First-principles data

Within r2SCAN+rVV10, the etch step (*O)2SiF2 + H2S(g) → (*O)SiF2(SH) + *OH (H2S breaking the Si-O back bond; once the site has reacted with 1 HF) on α-cristobalite SiO2 cut along the (101) plane and hydroxylated to 4.9 Q³ Si–OH groups per nm² (lateral cell size: 1.63 nm²) (remark: charges from the smooth valence density) is found to have a total Bader charge of the atoms that came from the gas (at the transition state) of 0.05 e and a total Bader charge of the atoms that came from the gas (with the products adsorbed) of 0.01 e.